DFT results

Within r2SCAN+rVV10, a rearranged form of bare C54-TiSi2(001), after adsorbing 0.6 Cl per nm² (1.57 nm² cell) (remark: a rebuilt layer, which a real surface needn't reach; from a provisional projection) is found to have an average ICOHP of intact back bonds to Si and Ti before modification, for surface Ti that bonds to 1 added Cl of -1.90 eV and a post-modification mean ICOHP of intact back-bonds to Si and Ti at surface Ti sites with 1 added Cl of -1.88 eV.